Computed values

HSE06 run on alpha-quartz SiO2 (P3221), pair made of a B atom occupying a Si lattice site and a P atom occupying a Si lattice site (BSi–PSi), charge +1, spin 1/2, about C1 symmetry, nucleus: O with 1 B at 1.39 Å and 1 Si at 1.61 Å, 2.45 Å from the atom with the most spin finished: principal ¹⁷O hyperfine value (smallest in size) = 4.65 MHz, principal ¹⁷O hyperfine value (middle in size) = 5.71 MHz, principal ¹⁷O hyperfine value (largest in size) = -11.2 MHz, core-polarization part of the isotropic ¹⁷O hyperfine coupling = 4.47 MHz
HSE06 run on monoclinic HfO2, Hf self-interstitial (Hf_i), charge -1, spin 1/2, about C1 symmetry, nucleus: O with 5 Hf at 2.12 to 2.30 Å, 2.19 Å from the atom with the most spin finished: principal ¹⁷O hyperfine value (smallest in size) = -12.5 MHz, principal ¹⁷O hyperfine value (middle in size) = -13.0 MHz, principal ¹⁷O hyperfine value (largest in size) = -16.1 MHz, core-polarization part of the isotropic ¹⁷O hyperfine coupling = 0.21 MHz